Calculations on Al2AsP (space group P-1, triclinic) with SCAN+rVV10 yield a density of states within about 0.4 eV of the Fermi energy of 0.179 states/eV per atom.